Simulation summary

r²SCAN with HSE06's shift gives amorphous Si36Na30B22Ba12 oxide (remark: a learned potential made the glass) a theoretical Tauc gap of 5.99 eV and a refractive index at 633 nm of 1.543.
r²SCAN with HSE06's shift gives amorphous Nb55Si29Ti16 oxide (remark: a learned potential made the glass) a theoretical Tauc gap of 4.27 eV and a refractive index at 633 nm of 1.981.
r²SCAN with HSE06's shift predicts that a-Si-B-Al-O-N (cation ratio Si:B:Al = 70:16:14, N/(N+O) = 0.61) (remark: a learned potential made the glass) has a theoretical Tauc gap of 5.03 eV and a refractive index at 633 nm of 1.826.
r²SCAN with HSE06's shift gives a-SnWGaOx (Sn:W:Ga = 75:15:10) (remark: a learned potential made the glass) a theoretical Tauc gap of 3.11 eV and a refractive index at 633 nm of 2.044.
r²SCAN with HSE06's shift gives amorphous Sb37Ge30Se33 (remark: a learned potential made the glass; this method failed a lab check: Tauc gap, between like materials) a theoretical Tauc gap of 0.347 eV.
r²SCAN with HSE06's shift predicts that a-Ge–Se–S (8 at.% Ge, 77 at.% Se and 15 at.% S) (remark: a learned potential made the glass; this method failed a lab check: Tauc gap, between like materials) has a theoretical Tauc gap of 1.62 eV.
r²SCAN with HSE06's shift predicts that a-Hf-Sc-Zr-O-N (cation ratio Hf:Sc:Zr = 74:19:7, N/(N+O) = 0.38) (remark: a learned potential made the glass) has a theoretical Tauc gap of 3.50 eV and a refractive index at 633 nm of 2.392.
r²SCAN with HSE06's shift predicts that a-LaHfOx (La:Hf = 71:29) (remark: a learned potential made the glass) has a theoretical Tauc gap of 5.19 eV and a refractive index at 633 nm of 2.065.
r²SCAN with HSE06's shift gives amorphous Ta54Al22Hf13Mg11 oxide (remark: a learned potential made the glass) a theoretical Tauc gap of 4.86 eV and a refractive index at 633 nm of 1.985.
r²SCAN with HSE06's shift gives a-AlCaOx (Al:Ca = 66:34) (remark: a learned potential made the glass) a theoretical Tauc gap of 5.48 eV and a refractive index at 633 nm of 1.678.
r²SCAN with HSE06's shift predicts that amorphous Ge27Sn13Se40S20 (remark: a learned potential made the glass; this method failed a lab check: Tauc gap, between like materials) has a theoretical Tauc gap of 1.49 eV.
r²SCAN with HSE06's shift gives amorphous hafnium tellurium oxide (Hf₀.₇₉Te₀.₂₁O₂) (remark: a learned potential made the glass) a theoretical Tauc gap of 4.31 eV and a refractive index at 633 nm of 2.096.
r²SCAN with HSE06's shift predicts that amorphous La52Y33Sc15 oxide (remark: a learned potential made the glass) has a theoretical Tauc gap of 5.13 eV and a refractive index at 633 nm of 2.059.
r²SCAN with HSE06's shift gives a-Al-Hf-O-N (cation ratio Al:Hf = 57:43, N/(N+O) = 0.2) (remark: a learned potential made the glass) a theoretical Tauc gap of 4.47 eV and a refractive index at 633 nm of 2.014.
r²SCAN with HSE06's shift gives amorphous Ge24Se50Te26 (remark: a learned potential made the glass; this method failed a lab check: Tauc gap, between like materials) a theoretical Tauc gap of 1.26 eV.
r²SCAN with HSE06's shift gives a-Ge–Sb–Se–S (13 at.% Ge, 35 at.% Sb, 16 at.% Se and 36 at.% S) (remark: a learned potential made the glass; this method failed a lab check: Tauc gap, between like materials) a theoretical Tauc gap of 1.11 eV.
r²SCAN with HSE06's shift gives a-Hf-Al-O-N (cation ratio Hf:Al = 75:25, N/(N+O) = 0.25) (remark: a learned potential made the glass) a theoretical Tauc gap of 3.76 eV and a refractive index at 633 nm of 2.202.
r²SCAN with HSE06's shift predicts that a-ZrAlOx (Zr:Al = 90:10) (remark: a learned potential made the glass) has a theoretical Tauc gap of 5.11 eV and a refractive index at 633 nm of 2.140.
r²SCAN with HSE06's shift predicts that a-In–Sb–Te–S (18 at.% In, 20 at.% Sb, 52 at.% Te and 10 at.% S) (remark: a learned potential made the glass; this method failed a lab check: Tauc gap, between like materials) has a theoretical Tauc gap of 0.889 eV.
r²SCAN with HSE06's shift gives a-YAlZrTiOx (Y:Al:Zr:Ti = 33:28:26:13) (remark: a learned potential made the glass) a theoretical Tauc gap of 4.49 eV and a refractive index at 633 nm of 2.021.
r²SCAN with HSE06's shift predicts that a-ZrTaGeTeOx (Zr:Ta:Ge:Te = 36:30:22:12) (remark: a learned potential made the glass) has a theoretical Tauc gap of 4.60 eV and a refractive index at 633 nm of 2.047.
r²SCAN with HSE06's shift gives a-Si-La-Zr-O-N (cation ratio Si:La:Zr = 67:20:13, N/(N+O) = 0.35) (remark: a learned potential made the glass) a theoretical Tauc gap of 4.08 eV and a refractive index at 633 nm of 1.929.
r²SCAN with HSE06's shift gives a-Si-Sr-O-N (cation ratio Si:Sr = 85:15, N/(N+O) = 0.26) (remark: a learned potential made the glass) a theoretical Tauc gap of 5.49 eV and a refractive index at 633 nm of 1.648.
r²SCAN with HSE06's shift gives a-Si-Mg-O-N (cation ratio Si:Mg = 70:30, N/(N+O) = 0.19) (remark: a learned potential made the glass) a theoretical Tauc gap of 5.60 eV and a refractive index at 633 nm of 1.641.